Calculated properties

formula  symmetry  theory  bulk modulus [GPa]  lab value
ReAsSe  Pmn21  r²SCAN+rVV10  158  -
β′-MoO3  -  r2SCAN  33  -
Ir4ZnAl3  No. 229  r2SCAN  249  -
Rb2KTe3  No. 55  r²SCAN+rVV10  17  -
MgRhBi  No. 139  r²SCAN+rVV10  75  -
Zr2Co2SnTe  No. 122  r²SCAN+rVV10  145  -
monoclinic BaBiO3  No. 12  r2SCAN  119  bulk modulus = 157 GPa (high-pressure X-ray diffraction)
CuRhTe  No. 62  r²SCAN+rVV10  119  -
PmPt2B2C  No. 139  r2SCAN  212  -
Tl4BaS7  No. 31  r2SCAN  22  -
CsBaVO4  No. 62  r2SCAN  50  -
MgScTi6N8  Fm-3m  r2SCAN  269  -
Cs2LiCu5Se6  No. 134  PBEsol  52  -
CsY6Bi2Te5  P3m1  r2SCAN  48  -
Fe7Ru2Si9  No. 164  r2SCAN  268  -
L12 FeNi3  -  r2SCAN  211  -
SiTe2  No. 122  r²SCAN+rVV10  20  -
Ta3Se2  No. 139  r²SCAN+rVV10  80  -
Li3ScMo2Ir6  No. 164  r²SCAN+rVV10  222  -
YHfN2Cl  No. 156  r2SCAN  59  -
Cs4Rb2O  No. 139  r2SCAN  3  -
3C-SiC  -  r²SCAN+rVV10  229  bulk modulus = 224 GPa (β (cubic))
Co3Mn5O16  No. 8  r²SCAN+U  156  -
Sr3AgHBrF3  No. 44  r2SCAN  29  -